{"compound": "Pd atom adsorbed on the surface of a freestanding 1T-ZrSe2 monolayer", "method": "HSE06", "remark": "such sites, shapes and spins missed their lab check", "nearest-neighbor Pd–Se distance in charge state +2 [angstrom]": 2.47, "height of the Pd atom above the outermost atomic plane (q = +2) [angstrom]": 1.07, "atomic charge of Pd by Bader partitioning, total charge +2 [e]": 0.20, "net magnetic moment from spin at q = +1 [Bohr magnetons]": 1, "nearest-neighbor Pd–Se distance in charge state +1 [angstrom]": 2.48, "height of the Pd atom above the outermost atomic plane (q = +1) [angstrom]": 1.12}